Computed values

## RbFeI3 (P63/mmc), ↑↓↑↓ spin order
LDA (VWN) results
theoretical band gap: 0.00 eV

## Pb2MgSnS4 (R-3m)
DFT-r2SCAN results
theoretical band gap: 0.33 eV

## IrBiSe (P213), +1.6% uniaxial strain along [111]
DD-r2SCANH results
theoretical band gap: 0.94 eV

## Cr3Ge (Fm-3m), +1% biaxial strain in the (111) plane
LDA (VWN) results
theoretical band gap: 0.00 eV
measured: unstrained Cr3Ge (A15, Pm-3n): band gap = 0 eV (a metal, no gap)

## Cu6SnGe (P4/mmm)
DFT-HSE06 results
theoretical band gap: 0.00 eV

## Sb2STe2 (P2/m)
HSE06+D3 results
theoretical band gap: 0.49 eV

## SrAu2P2 (I4/mmm), cell parameters taken from SrNi2P2
DFT-HSE06 results
theoretical band gap: 0.00 eV

## Au4NiCd (P4/mmm)
DFT-HSE06 results
theoretical band gap: 0.00 eV